DFT results

formula	space group	system	method	remark	work function [eV]
orthorhombic Al4HfNi2Y	Amm2, No. 38	(0 1 0)-oriented surface, t_film = 8.1 Å	HSE06	-	4.15
orthorhombic InTi2	Cmcm, No. 63	(0 0 1)-oriented surface, t_film = 12.0 Å	r²SCAN	-	4.43
Ag2Nb3Se6Te	Amm2	(010) surface, 10.2 Å film	optB88-vdW	-	4.46
CaLaCuGa	-	(110) film, about 10 Å thick, with Mg for the outermost Ca	vdW-DF	-	2.85
tetragonal Al3Cu2Ni	P4/mmm, No. 123	(1 1 0)-oriented surface, t_film = 10.4 Å	r²SCAN	-	4.66
rhombohedral BiSn3Te4	R-3m, No. 166	(10-10)-oriented surface, t_film = 4.0 Å	r²SCAN	doubtful: the cells may differ in a second way, such as a distortion that only some of them made, so their differences needn't come from the stated change	4.95
La2PdZn	P21/m	(010) surface, 9.2 Å film	PBEsol	-	3.13
SrMnSi	-	(100) film, about 10 Å thick (on the ordered crystal's own axes), with Ca for the outermost Sr	HSE06	doubtful	3.34
Mo5TiV6	-	(010) film, ≈13-Å-thick layer, film plane {110} in the underlying cubic frame, outermost V exchanged for Mn	r²SCAN	doubtful	4.48
Mg3TaPd4	P4/mmm	(110) surface, 4.1 Å film	HSE12s	-	3.94
monoclinic Br4Cl2K2Nb	C2/m, No. 12	(0 0 1)-oriented surface, t_film = 17.7 Å	r²SCAN	doubtful: the cell may not be fully relaxed	4.08
Ba2Sr2Zn	-	(001) film, thickness t ≈ 13 Å (ordered-cell indices), La substitution at the outermost Sr sites	HSE06	-	2.60
Au2SnSb	R-3m	(10-10) surface, 11.7 Å film	LDA	-	4.67
trigonal Hf3N4Sc2	P-3m1, No. 164	(10-10)-oriented surface, t_film = 5.5 Å	HSE06	-	3.81
triclinic MoV3W3	P-1, No. 2	(0 1 0)-oriented surface, t_film = 12.6 Å	r²SCAN	-	4.06
CaPtGe	Imm2	(100) surface, 8.6 Å film	SCAN+rVV10	-	3.73